{"compound": "TiZrN2O", "space_group": "Fmm2", "method": "LDA", "formation energy referenced to the I4/mmm phases of Zr2N2O and Ti2N2O [meV/atom]": 28.38}
{"compound": "BaZnGa2Al", "space_group": "I-4m2", "system": "+1% uniaxial strain along [001]", "method": "HSE06", "remark": "without LO-TO splitting", "ω_max(Γ) [1/cm]": 248}
{"compound": "BiSr2SbO6", "space_group": "R-3", "method": "PBEsol", "ΔH_f [eV per atom]": -2.11}
{"compound": "BeZnGe2As4", "space_group": "I-4", "system": "+0.5% uniaxial strain along [110]", "method": "PBEsol", "remark": "without LO-TO splitting", "ω_max(Γ) [1/cm]": 514}
{"compound": "PbSnGe10", "space_group": "Cm", "method": "MACE-MPA-0 (machine-learned potential)", "volume per atom [Å³/atom]": 25.7}
{"compound": "Y3LuGaB3", "space_group": "Cm", "method": "MACE-MPA-0 (machine-learned potential)", "remark": "doubtful: the cell and its end members may not have kept one structure", "formation energy referenced to the Cm phases of Y3LuB4 and Y3LuGa4 [meV/atom]": 204.4}
{"compound": "Sn3Fe3Ru3TiHf2", "space_group": "Imm2", "system": "on the lattice of Hf2TiRu3Fe3Ge3", "method": "r2SCAN", "remark": "without LO-TO splitting", "ω_max(Γ) [1/cm]": 314}
{"compound": "ordered AlP0.25As0.75", "space_group": "R3m", "system": "+2% biaxial strain in the (0001) plane", "method": "r2SCAN", "lowest zone-centre optic mode frequency (negative when imaginary) [1/cm]": 65.86, "orientation-averaged phonon thermal conductivity at 300 K [W/(m K)]": 53.50, "κ_L perpendicular to c at 300 K [W/(m K)]": 60.60, "directionally averaged lattice thermal conductivity at 300 K without isotope scattering [W/(m K)]": 53.50}
{"compound": "CuAg2In", "space_group": "I4/mmm", "method": "PBEsol", "ΔH_f [eV per atom]": 0.01}
{"compound": "MgYAuGa", "space_group": "F-43m", "system": "+2% uniaxial strain along [110]", "method": "PBEsol", "lowest zone-centre optic mode frequency (negative when imaginary) [1/cm]": 82.29}
{"compound": "Te2P2S", "space_group": "R-3m", "method": "BEEF-vdW", "elastic modulus C13 [GPa]": 10.50, "elastic modulus C33 [GPa]": 27.11, "elastic modulus C44 [GPa]": 8.95, "VRH Poisson's ratio": 0.224}
{"compound": "In3NaP2Te2", "space_group": "P-4m2", "system": "-3% biaxial strain in the (001) plane, other dimensions held", "method": "HSE06", "remark": "without LO-TO splitting", "ω_max(Γ) [1/cm]": 337}